Relaxed structures from a DFT study of the gas-phase ligand exchange IrCl3 + SiH2I2 → IrCl2I + SiH2ClI

They can include metastable forms and fragments. Learned potentials proposed many of the starting structures.

The reactants' complex (3 Cl, 2 H, 2 I, 1 Ir and 1 Si atoms, triplet), relaxed in ωB97X-D3(BJ):
9
pbc="F F F"
Ir -0.316 -0.026 1.025
Cl -0.296 -1.266 2.937
Cl -2.445 -0.619 0.513
Cl 1.422 1.254 1.695
I 1.897 1.494 -2.129
Si 0.167 0.118 -1.261
H -0.901 -0.112 -2.241
H -0.556 1.182 -0.095
I 1.028 -2.024 -0.443
